* an O vacancy with added Cl near the interface of amorphous SiO2 on amorphous InGaZnO4 (model 2), 0.5 Å into the amorphous InGaZnO4 from interface 1: hybrid DFT (HSE06) (remark: one site in one model; shallow levels aren't counted; includes a wider rearrangement of the stack) charge state stable throughout the band gap of amorphous InGaZnO₄ 1 e
* V_O with added H near the a-Al₂O₃/a-InGaZnO₄ interface, a-Al₂O₃ side of interface 2, d = 1.4 Å: hybrid DFT (HSE06) (remark: one site in one model; shallow levels aren't counted; the passivant doesn't stay bonded at the defect; includes a wider rearrangement of the stack; its depth differs with its charge) charge state stable throughout the band gap of amorphous InGaZnO₄ 3 e